{"compound": "SrGaSb", "space_group": "R3", "method": "PET-OMAD-S (machine-learned potential)", "lowest optical phonon at the zone centre (negative if imaginary) [cm⁻¹]": 19.03}
{"compound": "HgZnSeTe", "space_group": "R3m", "system": "(10-10) in-plane biaxial strain of -3%, no out-of-plane cell relaxation", "method": "DFT-LDA", "remark": "without LO-TO splitting", "highest zone-center phonon [cm⁻¹]": 206}